Simulation summary

- rhombohedral KHCl2 (R-3m), on the lattice of KHBr2: BEEF-vdW bulk modulus K 4 GPa
- rhombohedral ordered TiGa0.5Al1.5 (R-3m): hybrid DFT (HSE06) bulk modulus K 122 GPa